Calculated properties

When the gas-phase dissociative ionization e⁻ + GaF3(PMe3) → GaF3⁺ + PMe3 + 2 e⁻ is calculated with PBE0-D3(BJ)//ωB97X-D3(BJ) (remark: not checked against measurements), the 0 K thermochemical threshold energy is 15.42 eV.

We ran r²SCAN-D4//ωB97X-D3(BJ) on the Cl⁻ + Ru(CO)4⁺ ion-pair channel of gas-phase RuCl(CO)4 under electron impact (remark: not checked against measurements) and found that its 0 K thermochemical threshold energy is 7.03 eV.

We ran CCSD(T)//ωB97X-D3(BJ) on electron-attachment-induced fragmentation of gaseous Si(NC4H8) into NC4H8⁻ and a neutral silicon atom (ligand: pyrrolidino) (remark: not checked against measurements) and found that its 0 K thermochemical threshold energy is 3.28 eV.

We ran r²SCAN-D4//ωB97X-D3(BJ) on the gas-phase DEA reaction AlOI + e⁻ → AlO + I⁻ (remark: not checked against measurements) and found that its 0 K thermochemical threshold energy is -0.06 eV.